DFT results

- MoNiAl10 (R-3), Mn substituting for Ni, 1 in 4: vdW-DF DOS within ~0.4 eV of E<sub>F</sub> 0.468 states/eV per atom
- HgSn<sub>2</sub>Pb<sub>3</sub>Te<sub>6</sub> (Pm), Al<sub>Pb</sub> defect (site 2 of 3), 1-in-6 replacement: DFT-LDA DOS within ~0.4 eV of E<sub>F</sub> 0.271 states/eV per atom
- Ta3InB2 (P63/mmc), neutral Ta vacancy (6-fold site), 36-atom cell: DFT (PBEsol) DOS within ~0.4 eV of E<sub>F</sub> 0.369 states/eV per atom
- InPd<sub>3</sub> (Pm-3m), Ru<sub>In</sub> defect, 1-in-8 replacement: HSE06 hybrid DFT DOS within ~0.4 eV of E<sub>F</sub> 0.469 states/eV per atom, near-E<sub>F</sub> spin polarization -1.80 %, largest single-site spin moment (m<sub>max</sub>) 2.497 μ_B
- Ti<sub>4</sub>ZrHfN<sub>6</sub> (P3m1), Va<sub>N</sub><sup>0</sup> defect (site 5 of 6), calculated in a cell of 48 atoms: SOGGA DOS within ~0.4 eV of E<sub>F</sub> 0.393 states/eV per atom
- Ir<sub>3</sub>AlY<sub>2</sub> (R-3m): r2SCAN meta-GGA DOS within ~0.4 eV of E<sub>F</sub> 0.554 states/eV per atom
- Al<sub>2</sub>ZnNi<sub>2</sub> (P4/mbm): LAK DOS within ~0.4 eV of E<sub>F</sub> 0.238 states/eV per atom
- Y<sub>8</sub>GeP<sub>3</sub>Se<sub>4</sub> (R-3m): r2SCAN meta-GGA DOS within ~0.4 eV of E<sub>F</sub> 0.292 states/eV per atom
- MoW<sub>3</sub>Ta<sub>2</sub>N<sub>6</sub> (P3m1), Va<sub>N</sub><sup>0</sup> defect (next to 4 W), calculated in a cell of 48 atoms: HSE06 hybrid DFT DOS within ~0.4 eV of E<sub>F</sub> 0.414 states/eV per atom
- Au<sub>4</sub>Ca<sub>3</sub> (R-3), Ag<sub>Au</sub> defect (site 1 of 3), 1-in-16 replacement: HISS DOS within ~0.4 eV of E<sub>F</sub> 0.339 states/eV per atom
- Cs2TaBr2I4 (C2/m): WC DOS within ~0.4 eV of E<sub>F</sub> 0.759 states/eV per atom
- Ga<sub>4</sub>N<sub>3</sub>As (Pmn2<sub>1</sub>): DFT-LDA (remark: doubtful) DOS within ~0.4 eV of E<sub>F</sub> 0.114 states/eV per atom
- PtCu (I41/amd), neutral Pt vacancy, 32-atom cell: r2SCAN+D3(BJ)-ATM DOS within ~0.4 eV of E<sub>F</sub> 0.771 states/eV per atom
- Y3Ni2AuIn3 (P31m), neutral O interstitial, 27-atom cell: r2SCAN+rVV10 DOS within ~0.4 eV of E<sub>F</sub> 0.547 states/eV per atom
- InAu<sub>2</sub> (Cmc2<sub>1</sub>): EV93 DOS within ~0.4 eV of E<sub>F</sub> 0.301 states/eV per atom
- Fe<sub>2</sub>CrCSn (P4/mmm), Fe<sub>Cr</sub><sup>0</sup> defect, calculated in a cell of 30 atoms: HISS DOS within ~0.4 eV of E<sub>F</sub> 0.306 states/eV per atom, near-E<sub>F</sub> spin polarization -12.42 %, total spin moment per cell 48.34 μ_B, largest single-site spin moment (m<sub>max</sub>) 3.012 μ_B